Computed values

When GaAlIn3P2As3 in #6 is calculated with DFT-r2SCAN, the hole effective mass (harmonic mean over directions) is 0.152 m₀ and the enthalpy of mixing ΔH_mix from the R3m end members In3Ga2P2As3 and In3Al2P2As3 is 0.772 meV/atom.
We ran r²SCAN+D3(BJ) on ordered Si0.25Ge0.75S in #5 and found that its hole effective mass (harmonic mean over directions) is 0.280 m₀.
We ran GLLB-SC on a two-dimensional (2D) nanosheet of 1T-SnSSe (5-layer-thick film) and found that its hole effective mass (harmonic mean over directions) is 0.439 m₀.
When a two-dimensional (2D) nanosheet of Th2S2SeH2 in #166 (2-layer-thick film) is calculated with rVV10 (remark: doubtful), the hole effective mass (harmonic mean over directions) is 1.020 m₀.
We ran r²SCAN-L on In4Bi3LaO12 in #6 (remark: doubtful) and found that its hole effective mass (harmonic mean over directions) is 4.159 m₀.
When RaSb2O6 in #12 is calculated with DFT-r2SCAN (remark: doubtful), the hole effective mass (harmonic mean over directions) is 1.936 m₀.
When a two-dimensional (2D) nanosheet of ordered W0.2Mo0.8S2 in #8 (1 layer thick) is calculated with HSE06+D3(BJ) (remark: doubtful), the hole effective mass (harmonic mean over directions) is 0.451 m₀.
When SrSbO3 in #146 is calculated with EV93 (remark: doubtful), the hole effective mass (harmonic mean over directions) is 5.387 m₀.
When ordered Cd0.75Hg0.25Se in #8 is calculated with DFT-r2SCAN, the hole effective mass (harmonic mean over directions) is 0.136 m₀.
We ran r²SCAN+D3(BJ) on a two-dimensional (2D) nanosheet of In2Sb4Te9 in #8 (2-layer-thick film) and found that its hole effective mass (harmonic mean over directions) is 0.393 m₀.
When CdPb3S2Se2 in #166 is calculated with N12, the hole effective mass (harmonic mean over directions) is 0.353 m₀.
When Sc2KCsTe4 in #12 is calculated with BLYP, the hole effective mass (harmonic mean over directions) is 0.359 m₀.
We ran EV93 on Ag3AuAl4S2Te6 in P1 and found that its hole effective mass (harmonic mean over directions) is 0.328 m₀.
We ran DFT-r2SCAN on HgCd3BeS5 in #1 and found that its hole effective mass (harmonic mean over directions) is 0.444 m₀ and its enthalpy of mixing ΔH_mix from the I-4 end members BeCd4S5 and BeHg4S5 is 0.104 meV/atom.
When MgPb5TeSe3S2 in #107 is calculated with DFT-r2SCAN, the hole effective mass (harmonic mean over directions) is 0.146 m₀.
When Sr3Ca3Ga4P8 in C2 is calculated with SCAN+rVV10, the hole effective mass (harmonic mean over directions) is 0.342 m₀.
When Zn2SrF6 in #12 is calculated with N12 (remark: doubtful), the hole effective mass (harmonic mean over directions) is 4.448 m₀.
We ran DFT-r2SCAN on Ta4Sc2LuYO16 in #5 and found that its hole effective mass (harmonic mean over directions) is 2.095 m₀ and its enthalpy of mixing ΔH_mix from the C2 end members LuScTa2O8 and YScTa2O8 is 0.157 meV/atom.
When Pb2SrTe3 in #164 is calculated with DFT (LDA), the hole effective mass (harmonic mean over directions) is 0.248 m₀.
We ran r²SCAN+rVV10 on TaLuO4 in #12 (remark: doubtful) and found that its hole effective mass (harmonic mean over directions) is 5.544 m₀.
When Cd2Hg2ZnS5 in I-4m2 is calculated with r²SCAN+SOC, the hole effective mass (harmonic mean over directions) is 0.259 m₀.
When CoAgCl3 in #36 is calculated with r²SCAN+rVV10 (remark: not the ground state), the hole effective mass (harmonic mean over directions) is 2.402 m₀ and the largest local spin magnetic moment μ_spin is 2.563 μB.
When TlSrO2Br in #11 is calculated with DFT-PBEsol (remark: doubtful), the hole effective mass (harmonic mean over directions) is 3.735 m₀.
We ran SOGGA on Li3PTe2Se2 in #7 and found that its hole effective mass (harmonic mean over directions) is 1.062 m₀ and its enthalpy of mixing ΔH_mix from the Pmn21 end members Li3PSe4 and Li3PTe4 is 4.480 meV/atom.